Calculated properties

Calculations on Nb2PdSi2 (C2/m) with r²SCAN yield a ρλ product along the least favorable axis of 58.4 ×10⁻¹⁶ Ω m².